DFT results

## RbK5P2 (P3m1), +1.5% biaxial strain in the (0001) plane, other dimensions held
Hartree-Fock results
calculated minimum direct band gap: 5.066 eV

## Cs2RbTlPd2S4 (Cm), +3.38% shear strain between [001] and [010]
DFT-HSE06 results
calculated minimum direct band gap: 2.322 eV

## tetragonal LaVO4, +3% uniaxial strain along [001]
DFT-HSE06 results
calculated minimum direct band gap: 4.502 eV

## NaLaHfO4 (P4/nmm, no. 129), on the lattice of NaLaTiO4
WC results
calculated minimum direct band gap: 3.228 eV

## SiC (Imm2, no. 44), -0.8% biaxial strain in the (100) plane
DFT-HSE06 results
calculated minimum direct band gap: 2.642 eV
experimental value: unstrained SiC (cubic, F-43m): smallest direct gap 6.0 eV (300 K)

## Ga2O3 (R-3), at 6 GPa
B1WC results
calculated minimum direct band gap: 4.838 eV
experimental value: Ga2O3 (β, C2/m) at ambient pressure: smallest direct gap 4.9 eV (ARPES)

## Cd6S2SeTe3 (P3m1, no. 156)
M06-2X results
calculated minimum direct band gap: 3.099 eV

## NiAs-type BaO, started as P63/mmc
DFT-HSE06 results
calculated minimum direct band gap: 3.875 eV
experimental value: BaO (NaCl type, Fm-3m): smallest direct gap 3.98 eV (single crystal, 2 K, direct gap at X point)